DFT results

HSE06 gives H interstitial in an amorphous In-Sn mixed oxide (In:Sn = 5:1 by moles of metal) (number of atoms: 155, sample index: 3, Fermi level: CBM, reference: ½H2) (remark: a learned potential made the glass; not checked against measurements; includes a lasting rearrangement of the glass) an energy of formation at the most favourable site as a hydroxyl group with two neighbouring trapped electrons (charge -1) of -0.05 eV.
DD-PBE0 gives H interstitial in an amorphous In-Si mixed oxide (In:Si = 14:1 by moles of metal) (number of atoms: 152, sample index: 5, Fermi level: CBM, reference: ½H2) (remark: a learned potential made the glass; not checked against measurements) a formation energy of the energetically most favourable site, charge +1 of -1.37 eV and a formation energy at the most stable site in charge state -1 (hydride only at charge -1) of 0.96 eV.